DFT results

According to HSE06, NiSeO4 (nickel selenate) (No. 63) (remark: not the ground state) has a total magnetic moment per atom of 0.33 μ_B/atom.
At the LDA level, CsOsBr6 (No. 166) (at 4 GPa) (remark: doubtful: a missing or small moment may come from starting with too little spin, or none) shows a total magnetic moment per atom of 0.13 μ_B/atom.
According to PBEsol, Mn3Al2Si (No. 65) has a total magnetic moment per atom of 1.01 μ_B/atom.
According to PBEsol, Ba2CuFeO3S (No. 129) has a total magnetic moment per atom of 0.56 μ_B/atom.
At the r²SCAN level, Fe3Ni5 (No. 123) shows a total magnetic moment per atom of 1.49 μ_B/atom.
According to TPSS, K2MoF6 (No. 164) has a total magnetic moment per atom of 0.22 μ_B/atom.
According to HSE06, Mo2TiVO8 (No. 65) (remark: not the ground state) has a total magnetic moment per atom of 0.25 μ_B/atom.
At the AM05 level, SrIrFe (No. 74) shows a total magnetic moment per atom of 0.90 μ_B/atom.
At the r²SCAN level, IrTl2SbO8 (No. 65) shows a total magnetic moment per atom of 0.16 μ_B/atom.
According to r²SCAN, ScCo5 (No. 191) has a total magnetic moment per atom of 1.31 μ_B/atom.
According to mBEEF, Co2PdSiO4 (Fmm2) (-3% biaxial strain in the (001) plane) has a total magnetic moment per atom of 0.75 μ_B/atom.
According to LDA, ReFeGe (No. 194) has a total magnetic moment per atom of 0.63 μ_B/atom.
According to optB88-vdW, FePt6Pd (Pmm2) has a total magnetic moment per atom of 0.56 μ_B/atom.
According to PBEsol, MoCo5 (No. 65) (+1.5% biaxial strain in the (100) plane) has a total magnetic moment per atom of 0.70 μ_B/atom.
At the vdW-DF level, CrCu4Rh2Pd (No. 115) shows a total magnetic moment per atom of 0.23 μ_B/atom.
When Sr2FeMoO6 (I4/m) is measured, the saturation moment per atom is 0.31 μB (double perovskite, bulk, reduced by Fe/Mo anti-site disorder). At the mBEEF level, tetragonal SFMO (No. 87) shows a total magnetic moment per atom of 0.40 μ_B/atom.
At the r²SCAN level, MnNi5Ga6 (No. 71) (-2% biaxial strain in the (001) plane) (remark: not the ground state; doubtful: it relaxed to a cell whose proportions differ from the given one's by over 8%) shows a total magnetic moment per atom of 0.29 μ_B/atom.
At the PBEsol level, Gd2Pd6In (No. 164) (+0.75% uniaxial strain along [0001]) shows a total magnetic moment per atom of 1.57 μ_B/atom.
According to HSE06, Co3AlCu2 (No. 38) has a total magnetic moment per atom of 0.89 μ_B/atom.
According to r²SCAN, Ru2Cu7Al3 (No. 119) (+1% biaxial strain in the (001) plane) has a total magnetic moment per atom of 0.09 μ_B/atom.
According to PBEsol, Fe5CoAl2 (Pbam) has a total magnetic moment per atom of 1.55 μ_B/atom.
According to r²SCAN, MnB4 (manganese tetraboride) (No. 71) (-2.4% biaxial strain in the (100) plane) has a total magnetic moment per atom of 0.13 μ_B/atom.
At the r²SCAN level, Co2NiPd (P4/nmm) shows a total magnetic moment per atom of 1.20 μ_B/atom.
At the PBEsol level, Na2FeSnSe4 (No. 82) (remark: not the ground state) shows a total magnetic moment per atom of 0.00 μ_B/atom.